| formula | space group | system | theory | remark | dipole moment per step-edge period μ$_{step}$ (positive for a work function decrease) [D] |
|---|---|---|---|---|---|
| MoSi2 | - | step along [1-11] on the (110) surface, C11b structure, unreconstructed, one layer high, from the vicinal (2 1 -1) surface with terraces 5.9 Å wide, second lowest-energy edge termination in PBEsol at midway chemical potentials, whose least coordinated atom is Si with 5 neighbours, with 1 more Si atom per period than the crystal and its terraces would have | RPBE on rescaled PBEsol geometries | such dipoles came out smaller than the few measured ones | -0.671 |
| RuAl | No. 221 | step along [1-11] on the (110) surface, unreconstructed, one layer high, from the vicinal (4 3 -1) surface with terraces 8.5 Å wide | GGA-PBEsol | such dipoles came out smaller than the few measured ones | 0.087 |
| Ru | No. 194 | open step along [1-100] on the (0001) surface, unreconstructed, one layer high, from the vicinal (1 1 -2 14) surface with terraces 9.4 Å wide, mean of two alternating steps | RPBE on rescaled PBEsol geometries | such dipoles came out smaller than the few measured ones | 0.368 |
| Rh | No. 225 | B step (close-packed, with a triangular microfacet) on the (111) surface, unreconstructed, one layer high, from the vicinal (775) surface with terraces 14.6 Å wide | RPBE on rescaled PBEsol geometries | such dipoles came out smaller than the few measured ones | 0.179 |
| NiAl | No. 221 | step along [1-10] on the (110) surface, unreconstructed, one layer high, from the vicinal (3 3 -1) surface with terraces 8.6 Å wide, second lowest-energy edge termination in PBEsol at midway chemical potentials, whose least coordinated atom is Ni with 7 neighbours, with 0.5 fewer Al atoms per period than the crystal and its terraces would have | LDA on rescaled PBEsol geometries | rough, as it depends on the slab's thickness; such dipoles came out smaller than the few measured ones | 0.093 |
| TiN | No. 225 | B step (close-packed, with a triangular microfacet) on the N-ended (111) surface, unreconstructed, one layer high, from the vicinal (553) surface with terraces 11.2 Å wide, second lowest-energy edge termination in PBEsol at midway chemical potentials, whose least coordinated atom is N with 2 neighbours, with 0.33 more N atoms per period than the crystal and its terraces would have | LDA on rescaled PBEsol geometries | such dipoles came out smaller than the few measured ones | -0.134 |
| WSi2 | - | step along [1-10] on the (110) surface, C11b structure, unreconstructed, one layer high, from the vicinal (2 2 -1) surface with terraces 15.6 Å wide, lowest-energy edge termination in PBEsol at midway chemical potentials, whose least coordinated atom is Si with 5 neighbours, with 1 more Si atom per period than the crystal and its terraces would have | RPBE on rescaled PBEsol geometries | rough, as it depends on the slab's thickness; such dipoles came out smaller than the few measured ones | -0.103 |
| Cu | No. 225 | step along [1-10] on the (110) surface, unreconstructed, one layer high, from the vicinal (9 9 -1) surface with terraces 16.1 Å wide | GGA-PBEsol | rough, as it depends on the slab's thickness; such dipoles came out smaller than the few measured ones | -0.038 |
| CoSi$_2$ | - | B step (close-packed, with a triangular microfacet) on the (111) surface, fluorite structure, unreconstructed, terrace ending in a whole Si-Co-Si layer, one layer high, from the vicinal (331) surface with terraces 7.6 Å wide, third lowest-energy edge termination in PBEsol at midway chemical potentials, whose least coordinated atom is Co with 4 neighbours, with 1 fewer Si atom per period than the crystal and its terraces would have | GGA-PBEsol | such dipoles came out smaller than the few measured ones | 0.398 |
| Mo | No. 229 | step along [1-10] on the (110) surface, unreconstructed, one layer high, from the vicinal (7 7 -2) surface with terraces 10.9 Å wide | GGA-PBEsol | such dipoles came out smaller than the few measured ones | 0.362 |